DFT results

At the r²SCAN+rVV10 level, the reaction Si-H + HBr → Si-Br + H2 of one molecule with one Si-H bond in amorphous H12Si108 (a-Si:H, 10 at.% H) (at one 1.5 Å bond picked for a low product, with the attacked Si bonded to 1 H and 3 Si, and the leaving H to 1 Si, in the product) (remark: a learned potential made the glass) shows a Si(attacked)–Br(molecule) distance of 2.28 Å.

At the r²SCAN+rVV10//rev-vdW-DF2 level, the reaction Cu(hfac)(cod)(g) + Zn(C2H5)2(g) → Cu(s) + Zn(C2H5)(hfac)(g) + cod(g) + 1/2 C2H4(g) + 1/2 C2H6(g) (cod: 1,5-cyclooctadiene, hfac: hexafluoroacetylacetonate) (remark: this method missed its lab check, putting depositions too far uphill) shows a reaction energy without zero-point or thermal corrections of -0.76 eV, a Gibbs free energy change at 200 °C for gaseous reactants and products each at 1 bar of -1.54 eV, a Gibbs free energy change at 300 °C for gaseous reactants and products each at 1 bar of -1.70 eV and a Gibbs free energy change at 400 °C for gaseous reactants and products each at 1 bar of -1.85 eV.